First-principles data

When GeWO$_{5}$ in I4mm, tetragonal (P = 4.5 GPa) is calculated with DFT (PBEsol), the change in volume is -3.124 %.
When thallium bismuth diselenide in R$\bar{3}$m, rhombohedral (P = 3 GPa) is calculated with DFT (r2SCAN), the change in volume is -6.262 %.
When ZnTlGaO$_{4}$ in R3m, rhombohedral (P = 1.5 GPa) is calculated with DFT (PBEsol), the change in volume is -0.918 %.
We ran DFT (PBE) on CdPbS$_{2}$ in P4/mmm, tetragonal (P = 4 GPa) and found that its change in volume is -5.886 %.
When LiNbSe$_{3}$ in R$\bar{3}$c, rhombohedral (P = 1 GPa) is calculated with DFT (r2SCAN), the change in volume is -1.482 %.
When CeNiSn in P63/mmc (at 0.5 GPa) is calculated with DFT (r2SCAN), the change in volume is -0.608 %.
When HfZr$_{3}$S$_{8}$ in P$\bar{4}$m2, tetragonal (P = 1.5 GPa) is calculated with DFT (PBEsol), the change in volume is -1.428 %.
We ran rev-vdW-DF2 on NbReS$_{4}$ in P$\bar{6}$m2, hexagonal (P = 1 GPa) and found that its change in volume is -1.960 %.